First-principles data

VS (P-6m2); DFT (r2SCAN); plasma energy 3.88 eV; rms Fermi velocity ⟨v_F²⟩^(1/2) 3.26 ×10⁵ m/s; ρ·λ 11.4 ×10⁻¹⁶ Ω m²; minimum plasma energy ħω_p 3.52 eV; largest intraband plasma frequency 4.53 eV; ρ0λ along the best axis 8.19 ×10⁻¹⁶ Ω m²
YZrNi10 (Pmmm); DFT (r2SCAN); plasma energy 3.85 eV; rms Fermi velocity ⟨v_F²⟩^(1/2) 3.26 ×10⁵ m/s; ρ·λ 12.4 ×10⁻¹⁶ Ω m²; minimum plasma energy ħω_p 3.43 eV; largest intraband plasma frequency 4.27 eV; ρ0λ along the best axis 10.1 ×10⁻¹⁶ Ω m²
CsMn(CO3)2 (P-1); r2SCAN+U; conduction-band effective mass 14.00 m_0
C8H8N8O7 (P-1); r2SCAN+rVV10; heat of formation -0.14 eV atom⁻¹